First-principles data

When the dissociation of gaseous Cu(NH₂)₂ into Cu(NH₂) and NH₂ is calculated with PBE0-D3(BJ)//ωB97X-D3(BJ) (remark: not checked against measurements; the double hybrid and the other functionals disagree), the bond dissociation energy at 0 K is 2.80 eV.

When Al(N(CH₃)₂)3 adsorbed on a (110)-oriented, aluminum-terminated Al₃Ta substrate is calculated with detailed balance with unit sticking on RPBE//rev-vdW-DF2 (remark: the same calculation in rev-vdW-DF2 missed its lab check on binding energies), the log10 of the desorption rate constant in s⁻¹ (200 °C) is 8.2, the log10 of the desorption rate constant in s⁻¹ (300 °C) is 10.2 and the log10 of the desorption rate constant in s⁻¹ (400 °C) is 11.6.

We ran detailed balance with unit sticking on r²SCAN+rVV10//rev-vdW-DF2 on WO₂I on tetragonal WSi₂(112) with Si termination (remark: the same calculation in rev-vdW-DF2 missed its lab check on binding energies) and found that its log10 of the desorption rate constant in s⁻¹ (200 °C) is -38.3, its log10 of the desorption rate constant in s⁻¹ (300 °C) is -28.3 and its log10 of the desorption rate constant in s⁻¹ (400 °C) is -21.3.

We ran r²SCAN on cubic Pd (Fm3̄m, #225) (in tension along [110], other stresses relaxed) (remark: a lower, probably false magnetic state was set aside; run without spin, though a magnetic state lies lower at the highest stress) and found that its strain energy (at 12.5% tensile strain) is 30.7 meV/atom.

When a complex of an interstitial carbon atom and substitutional gallium (Cᵢ–Ga_Si) in diamond cubic Si (charge 0, spin 1/2, about C2v symmetry, nucleus: Si with 4 Si at 2.33 to 2.36 Å, 3.23 Å from the atom with the most spin, mean of 4 alike) is calculated with r²SCAN on HSE06 geometries (remark: the isotropic part lacks core polarization), the isotropic ²⁹Si hyperfine coupling a is -37.5 MHz and the axial ²⁹Si hyperfine coupling b (A∥ = a + 2b) is -4.19 MHz.

We ran CCSD(T)//ωB97X-D3(BJ) on the vapor-phase elimination of atomic F from TiHF₂ to give TiHF (remark: not checked against measurements) and found that its bond dissociation energy at 0 K is 6.55 eV.

When an O atom (bonded to 3 In at 2.07 to 2.17 Å) in amorphous-phase InGaZnO₄ (defect-free, quenched sample 8) is calculated with LAK on r²SCAN geometries (remark: such values missed their lab check; a learned potential made the glass), the quadrupole coupling C_Q of ¹⁷O is 2.78 MHz.

We ran r²SCAN on an O vacancy near the monoclinic-HfO₂(001)/amorphous-SiO₂ interface (3.5 Å into the amorphous SiO2 from interface 2, at a site bonded to 2 Si, Fermi level at the VBM of monoclinic HfO2, against O2 molecules) (remark: one site in one model; not checked against measurements) and found that its formation energy (charge +1) is 4.67 eV and its formation energy (charge 0) is 5.14 eV.

We ran r²SCAN on r²SCAN+rVV10 geometries on a Hf atom (in Cl3Hf; bonded to 3 Cl, and to 2 O of the surface) of the adsorbed product of the step HfCl4 → HfCl3* + Cl* on adsorbate-free hexagonal La₂O₃(0001) (coverage 0.83 per nm²) (remark: the product may have lower forms) and found that its Bader charge of Hf (ground state) is 2.41 e.

When tetrakis(dimethylamido)zirconium adsorbed on a full inhibitor layer of acetylacetone (enol) (bound by Hacac → C5H7O2* + ½ H2; 3.4 per nm²), less one molecule per cell, on bare TiN(100) (1.78 nm² cell) is calculated with r²SCAN+rVV10 (remark: not checked against measurements), the molecular adsorption energy (negative if bound) is -0.78 eV.

When monoclinic (P21/c) ZrO₂ with Gd on 6.25% and Ge on 3.12% of cation sites and compensating vacancies on 1.56% of O sites (stress-free, one quasi-random Zr29Gd2GeO63 cell) is calculated with LDA, the mean static permittivity (at fixed strain) is 19.2, the lowest principal static permittivity (at fixed strain) is 16.0, the middle principal static permittivity (at fixed strain) is 19.9 and the highest principal static permittivity (at fixed strain) is 21.6.

When an atom of tungsten in place of silicon at the coincidence boundary between the Si-terminated (111) face of CoSi₂ and (0001)-oriented β-Si₃N₄ (one solute atom per 0.49 nm², matched at 4:1 surface cells, rotated by 0°, Si3N4 strained by -1.2% and -1.2%) is calculated with r²SCAN (remark: not checked against measurements; an idealized interface, with no sites tried inside the Si3N4), the segregation energy from a substitutional site in bulk CoSi2 (negative if bound) (most stable site) is -0.13 eV.